Calculated properties

Within HSE06 on r2SCAN geometries, an In atom (bonded to 4 O and 1 H; to 5 O without the defect; 2.00 Å from the defect) at an O vacancy holding one H (charge +1; as H on metal; the missing O was bonded to 2 In and 1 Ga; nearest metals Ga at 1.9 Å, In at 2.1 Å, In at 2.7 Å, In at 3.5 Å and In at 3.6 Å) in a-InGaZnO4 (remark: such values missed their lab check, which had only other elements; a learned potential made the glass; the sign means little, as η is near 1) is found to have a ¹¹⁵In quadrupolar coupling constant C_Q of -141 MHz.